PET-OMat-S+D3(BJ) (machine-learned potential) predicts that MgCd2Cl6 in C2/m has a lowest optical phonon at the zone centre (negative if imaginary) of 38.34 cm⁻¹.
PET-OMat-S (machine-learned potential) predicts that ordered Mg$_{0.8}$Zn$_{0.2}$O in Immm (biaxial ε$_{∥}$ = -2%, (010) plane) has a volume of 9.5 Å³/atom.
PET-OMat-S (machine-learned potential) gives PbSi$_{6}$C in P3m1 an energy of formation of 0.45 eV/atom.
B3LYP predicts that ZnB2GeO6 in R-3 has a lowest optical phonon at the zone centre (negative if imaginary) of 162.2 cm⁻¹.
DFT-PBEsol predicts that Rb$_{2}$LiBi in Cmcm (biaxial ε$_{∥}$ = -1%, (001) plane) has a lowest optical phonon at the zone centre (negative if imaginary) of 38.90 cm⁻¹.
optB88-vdW gives PtPbSbO$_{6}$ in P312 an energy of formation of -1.23 eV/atom.
DFT-r2SCAN gives LiHfPtGa in F$\bar{4}$3m a density of 12.19 g/cm³, a mean distance to the nearest neighbour of 2.711 Å, a lattice constant a of 6.260 Å and a mean distance from the Ga site to its 8 nearest neighbours of 2.711 Å.
DFT-PBEsol gives Fe2RuIn3 in P4/mmm a bulk modulus of 123 GPa.
DFT-HSE06 predicts that Ta2Pt2In in I4/mmm has a density of states within about 0.2 eV of the Fermi level of 0.271 states/eV per atom.
DFT-r2SCAN predicts that Lu$_{2}$BiSbO$_{6}$ in R3 (biaxial ε$_{∥}$ = -1%, (0001) plane) has an energy relative to the unstrained cell of 1.211 meV/atom and a mean in-plane stress, positive in tension of -1.304 GPa.
WC predicts that CaMg$_{2}$Al$_{6}$C$_{6}$ in P$\bar{3}$1m (remark: doubtful: it includes the strain energy of another functional's geometry) has an energy of formation of -0.16 eV/atom.
vdW-DF-C09 gives CaYAgIn in F$\bar{4}$3m a density of states within about 0.2 eV of the Fermi level of 0.547 states/eV per atom and a mean Fermi velocity of 5.259 10⁵ m/s.